α-cristobalite SiO2(101) with 4.9 single silanols per nm², reaction Ge-O-H* + ZnEt2 → Ge-O-ZnEt* + C2H6 (next cycle's ligand exchange; following O-H* + GeCl4 → O-GeCl3* + HCl and then O-GeCl3* + H2O → O-GeCl2(OH)* + HCl and then O-GeCl2(OH)* + H2O → O-GeCl(OH)2* + HCl and then O-GeCl(OH)2* + H2O → O-Ge(OH)3* + HCl; the grafted Ge is bonded to one O of the surface), 1.63 nm² cell / transition-state theory on HSE06-D3(BJ)//r2SCAN+rVV10 with a ωB97M-V cluster correction (remark: r2SCAN+rVV10 missed its lab check on barriers) / lg(k/s⁻¹) for passage over the barrier from the adsorbed state at 300 °C: 5.3 / lg(k/s⁻¹) for passage over the barrier from the adsorbed state at 400 °C: 6.3
amorphous In-Ga oxide (In:Ga = 1:2), In atom (bonded to 6 O; 3.75 Å from the defect) at interstitial H (charge -1; as H on metal; nearest metals Ga at 1.7 Å, In at 1.9 Å, Ga at 3.1 Å, Ga at 3.2 Å and In at 3.2 Å) / r2SCAN (remark: such values missed their lab check, which had only other elements; a learned potential made the glass; usually not the lowest form at this charge; includes a lasting rearrangement of the glass) / ¹¹⁵In NQCC (C_Q): 209 MHz / quadrupolar asymmetry parameter η_Q: 0.49
hydroxylated (010) face of beta-Ga₂O₃ bearing 5.8 terminal and 5.8 bridging OH groups per square nanometer, C atom (in C4H10AlO; bonded to H, O and 2 C) of the adsorbed product of the step O-H* + AlMe2(OiPr) → O-AlMe(OiPr)* + CH4, adsorbate coverage of 0.73 per nm² / PBEsol ΔSCF on r2SCAN+rVV10 geometries (remark: not checked against measurements; the product may have lower forms) / C 1s BE shift from gas-phase DMAI (reference atom: C bonded to H, O and 2 C): -0.58 eV
the reaction HCOOH* → CHOH* + O* on Ir(211) precovered with 1.8 CH2CHCH2 per nm², 1.09 nm² cell / optB88-vdW//rev-vdW-DF2 (remark: the same calculation in rev-vdW-DF2 missed its lab check on clean surfaces' barriers) / activation barrier relative to the adsorbed reactant: 0.68 eV / transition-state energy relative to the separately adsorbed products: 1.19 eV / ΔE_a,app (covered − clean), with gas-phase reference states: 0.05 eV
CH3 adsorbed on Al-terminated θ-CuAl2(001) precovered with 3.8 (Cp) per nm², 1.83 nm² cell / rev-vdW-DF2 (remark: this method missed its lab check on clean surfaces; the surface itself rearranges; the search may have missed a lower arrangement of the layer) / ΔE_ads (negative for stable adsorption): -1.71 eV
Co in Fm3̄m, pair of hydrogen and oxygen interstitials, separated by 3.56 Å, 1 host atom adjacent to both, 6 Co around H, 6 Co around O, 108-site supercell / r2SCAN / change in relaxation volume upon pair formation: 0.0 Å^3 / largest displacement among the host lattice atoms: 0.18 angstrom / QTAIM atomic charge q(H): -0.32 e / shortest H-Co interatomic distance: 1.68 angstrom / QTAIM atomic charge q(O): -1.16 e / shortest O-Co interatomic distance: 1.88 angstrom
RhAl in Pm3̄m, randomly distributed substitutional Ni on Rh sites, concentration 6% on the rhodium sublattice, 2.8 per 100 sites overall / PBEsol / DOS at E_F: 0.36 states/(eV atom)
Li₂Sn₅ in P4/mbm, r2SCAN-optimized geometry / PBEsol + Boltzmann transport with a constant mean free path (remark: the same calculation in r2SCAN missed its lab check) / apparent charge-carrier density from the modulus of the mean Hall constant at 295 K: 34.0 ×10²² cm⁻³ / μ_H/λ at 295 K (mean free path λ in nm): 0.189 cm² V⁻¹ s⁻¹
the gas-phase reaction Mg(allyl)2 → Mg(allyl) + allyl / a collision-limit estimate on CCSD(T)//PBE0-D3(BJ) (remark: not checked against measurements; the program warned about an electronic state) / maximum possible log10 k∞ at 300 °C, k∞ in s⁻¹: -0.6
amorphous oxide of Ga and Zn in the atomic ratio 1:1, Ga atom (bonded to 4 O; 2.73 Å from the defect) at interstitial H (charge -1; as H on metal; nearest metals Ga at 1.5 Å, Zn at 2.1 Å, Ga at 2.7 Å, Zn at 2.9 Å and Ga at 3.1 Å) / r2SCAN (remark: not checked against measurements; a learned potential made the glass; usually not the lowest form at this charge; without the cell's charged background, about 0.2 eV higher per unit of positive charge; with the core hole its sign may differ) / Ga 1s binding energy shift without final-state effects, relative to the Ga average in the defect-free film: -0.23 eV / defect-induced initial-state shift in the Ga 1s binding energy of the same atom: -0.05 eV
an intermediate of the gas-phase ligand exchange NbF5 + Ga(CH3)3 → Nb(CH3)F4 + Ga(CH3)2F, singlet, with both the old and the new bonds / r2SCAN-D4//ωB97X-D3(BJ) (remark: not checked against measurements) / enthalpy at 298 K with respect to the infinitely separated reactants: -53.2 kJ/mol
cerium-doped wurtzite ZnO (2.08% of the cation sites) with 2.08% compensating cation vacancies, σ = 0, Zn₄₆CeO₄₈ SQS (one configuration), lowest path found for P reversal of 48 f.u., no constraint on the path / HSE06 on r2SCAN+rVV10 geometries / calculated energy gap (at the transition state): 2.62 eV
Al₂SiO₅ (amorphous), reaction Al-O + H2 → Al-H + H-O of one molecule with one Al-O bond, for a single typical 1.87 Å bond, target Al 5-fold coordinated by O, leaving O 4-fold by Al at 84°, 123° and 138° to the bond / PBE0-D3(BJ) on r2SCAN+rVV10 geometries (remark: barely checked against measurements; a learned potential made the glass; probably about 0.2 eV too low, to judge by coupled cluster on molecules; the search is unsure in glasses with a metal) / transition-state energy relative to the gas-phase molecule and pristine glass: 2.66 eV / barrier to reaction from the molecule's energetically most favourable state beside the bond: 2.46 eV
As₂Se₃ in C2/m, lithium interstitial / HSE06 / d_NN(Li–Se) at q = +1: 2.68 angstrom
AlAs (F-43m) with 6.25% of the Al atoms replaced by Ge (1.4×10²¹ cm⁻³), neutral dopants arranged periodically, fixed undoped r2SCAN cell, without spin-orbit interaction / HSE06 on r2SCAN geometries (remark: not checked against measurements) / calculated mean height above the valence band edge of the majority-spin impurity band in the forbidden gap: 1.81 eV / calculated in-gap impurity band minimum above the VBM (majority spin): 1.51 eV / calculated top of the spin-up (majority) in-gap impurity band, referenced to the valence band top: 1.89 eV / electron occupancy of the in-gap impurity band in the majority-spin channel: 98 % / Ge character of the majority-spin in-gap impurity band: 30 % / projection of the spin-up (majority) in-gap impurity band onto the atoms adjacent to Ge: 42 %
CF₃CHO(ads) on Rh(100) / optB88-vdW//rev-vdW-DF2 (remark: the same calculation in rev-vdW-DF2 missed its lab check) / ΔE_ads (negative for stable adsorption): -1.51 eV / formation energy with H₂O(g), CH₄(g), HF(g) and H₂(g) as reference species: 3.16 eV